Calculated properties

Task: estimate the PBE result for LiPF6 (space group No. 148) (+3% (0001) biaxial strain).
Answer: static dielectric constant 7.2

In the lab, BP (zincblende, F-43m) at ambient pressure shows a static permittivity of 11 (300 K).
Q: What does PBEsol give for wurtzite BP (under an applied pressure of 5 GPa)?
A: The static dielectric constant is 9.4.

Task: estimate the r2SCAN result for spinel Y2CdS4 (-1.5% (001) biaxial strain).
Answer: static dielectric constant 12.9

In experiments on unstrained SiO2 (cristobalite, P41212), the static permittivity is 3.81 (ceramic, microwave frequency).
Q: What does PBEsol give for alpha-cristobalite SiO2 (+3.6% biaxial strain parallel to (001), zero out-of-plane strain)?
A: The static dielectric constant is 3.9.